DFT results

| Crystal | System | Functional | Remark | Bulk-to-free-surface segregation energy of an interstitial solute, bulk Cu to Si3N4 fracture surface (negative ⇒ segregation favoured) [eV] |
|---|---|---|---|---|
| O at the Cu(111)/β-Si3N4(0001) coincidence interface | one solute per 0.50 nm² of interface, lattice-matched at 9:1 surface cells with a 0° twist, mismatch strain of -0.3% and -0.3% taken up by Si3N4 | r2SCAN | not checked against measurements; an idealized interface, with no sites tried inside the Si3N4; the fracture surfaces are metastable; the conductor would break within itself first; includes a transfer of charge that parted faces wouldn't have | -1.22 |